* β-Ga2O3 (space group C2/m), vacancy of Ga next to interstitial H, on the Ga site with 4 O neighbours at a mean 1.84 Å, net spin 2 μB at charge +2 and 1 μB at charge +1: HSE06 hybrid DFT (remark: the same atoms are lower as another defect; the carrier changes its orbital on the way; one vibration describes it poorly; the host also self-traps holes; such barriers missed their lab check, and real ones can be far lower) Marcus barrier for hole capture in charge state +1 0.11 eV